crystal & symmetry & case & functional & remark & log10 of the vacancies per host atom needed to trap half of the P (100 °C) & log10 of the vacancies per host atom needed to trap half of the P (400 °C) & log10 of the vacancies per host atom needed to trap half of the P (800 °C) \\
\hline
TaN & No. 187 & P bound to the Ta vacancy & r²SCAN+rVV10 on rescaled r²SCAN geometries & not checked against measurements; the small cell strains the interstitial, raising its energy & -80.1 & -44.8 & -28.4 \\